Calculated properties

With r²SCAN, we obtain for YIrIn$_4$Ga [No. 123] a permittivity at 633 nm (ε1) of -1.2 and a permittivity at 633 nm (ε2) of 25.
With r²SCAN, we obtain for Gd$_3$CCl$_3$ [No. 214] a permittivity at 633 nm (ε1) of 1.8 and a permittivity at 633 nm (ε2) of 3.9.
With r²SCAN, we obtain for LaNi$_3$AuGa [No. 10] a permittivity at 633 nm (ε1) of -7.1 and a permittivity at 633 nm (ε2) of 20.
With r²SCAN, we obtain for CaNiSi$_2$ [No. 194] a permittivity at 633 nm (ε1) of 0.94 and a permittivity at 633 nm (ε2) of 16.
With r²SCAN, we obtain for La2Au4Ge3Bi [P-4m2] a permittivity at 633 nm (ε1) of -1.8 and a permittivity at 633 nm (ε2) of 23.
With r²SCAN, we obtain for Ca$_2$Ga$_3$Sn [No. 8] a permittivity at 633 nm (ε1) of 3.8 and a permittivity at 633 nm (ε2) of 19.
Calculations on Mg$_5$Rh$_4$Pd [No. 123] with r²SCAN yield a permittivity at 633 nm (ε1) of -7.9 and a permittivity at 633 nm (ε2) of 15.
Calculations on Ti$_2$NbIr [No. 225] with r²SCAN yield a permittivity at 633 nm (ε1) of 2.7 and a permittivity at 633 nm (ε2) of 22.
Calculations on AgPd$_2$Se$_4$ [No. 227] with r²SCAN yield a permittivity at 633 nm (ε1) of 0.54 and a permittivity at 633 nm (ε2) of 19.
With r²SCAN, we obtain for Ag15In4Sn [P4/mmm] a permittivity at 633 nm (ε1) of -21 and a permittivity at 633 nm (ε2) of 6.7.
Calculations on NaZnSb [P4/nmm] with r²SCAN yield a permittivity at 633 nm (ε1) of 19 and a permittivity at 633 nm (ε2) of 3.8.
With r²SCAN, we obtain for Li$_2$Cd$_5$O$_5$ [No. 12] a permittivity at 633 nm (ε1) of 5.7 and a permittivity at 633 nm (ε2) of 1.2.
Calculations on BaCd$_2$ [No. 74] with r²SCAN yield a permittivity at 633 nm (ε1) of -7.1 and a permittivity at 633 nm (ε2) of 18.
Calculations on LaRh$_3$In$_2$ [No. 191] with r²SCAN yield a permittivity at 633 nm (ε1) of 0.09 and a permittivity at 633 nm (ε2) of 13.
With r²SCAN, we obtain for CaAgGe [No. 44] a permittivity at 633 nm (ε1) of 19 and a permittivity at 633 nm (ε2) of 17.
Calculations on V$_2$CrNi$_9$ [No. 123] with r²SCAN yield a permittivity at 633 nm (ε1) of -2.3 and a permittivity at 633 nm (ε2) of 43.
With r²SCAN+rVV10, we obtain for CaSn$_2$Sb$_2$ [No. 63] a permittivity at 633 nm (ε1) of -20 and a permittivity at 633 nm (ε2) of 36.
With r²SCAN+rVV10, we obtain for SrLa6Te8 [Fm-3m] a permittivity at 633 nm (ε1) of 3.6 and a permittivity at 633 nm (ε2) of 2.6.
With r²SCAN, we obtain for Fe$_2$WAl [No. 225] a permittivity at 633 nm (ε1) of 7.5 and a permittivity at 633 nm (ε2) of 24.
With r²SCAN+rVV10, we obtain for Na$_3$N [No. 221] a permittivity at 633 nm (ε1) of 2.6 and a permittivity at 633 nm (ε2) of 3.8.
With r²SCAN, we obtain for KCuScS$_3$ [No. 11] a permittivity at 633 nm (ε1) of 4.2 and a permittivity at 633 nm (ε2) of 2.0.
With r²SCAN, we obtain for Mg$_5$HfPt$_6$ [No. 65] a permittivity at 633 nm (ε1) of -10 and a permittivity at 633 nm (ε2) of 18.
With r²SCAN, we obtain for YScAs2 [P4/mmm] a permittivity at 633 nm (ε1) of 8.5 and a permittivity at 633 nm (ε2) of 13.
Calculations on Mg$_3$Pd$_4$Sn [No. 139] with r²SCAN yield a permittivity at 633 nm (ε1) of -7.9 and a permittivity at 633 nm (ε2) of 5.0.
With r²SCAN+rVV10, we obtain for Ba$_2$Rh$_3$PdBi$_4$ [No. 115] a permittivity at 633 nm (ε1) of -3.5 and a permittivity at 633 nm (ε2) of 9.6.
With r²SCAN, we obtain for ZrCuSi$_2$ [No. 129] a permittivity at 633 nm (ε1) of 2.5 and a permittivity at 633 nm (ε2) of 23.
Calculations on Mg$_4$Rh$_2$Ag [No. 166] with r²SCAN yield a permittivity at 633 nm (ε1) of -11 and a permittivity at 633 nm (ε2) of 14.
With r²SCAN, we obtain for cubic NiAs$_2$ a permittivity at 633 nm (ε1) of 14 and a permittivity at 633 nm (ε2) of 38.
With r²SCAN, we obtain for Zr$_4$NiAg [No. 124] a permittivity at 633 nm (ε1) of -10 and a permittivity at 633 nm (ε2) of 18.
Calculations on ZrRhGa [Pnma] with r²SCAN yield a permittivity at 633 nm (ε1) of 2.5 and a permittivity at 633 nm (ε2) of 21.
With r²SCAN+rVV10, we obtain for CaLa$_4$S$_5$ [No. 87] a permittivity at 633 nm (ε1) of -1.7 and a permittivity at 633 nm (ε2) of 1.7.
Calculations on LaRhIrSnP [No. 129] with r²SCAN yield a permittivity at 633 nm (ε1) of 5.6 and a permittivity at 633 nm (ε2) of 19.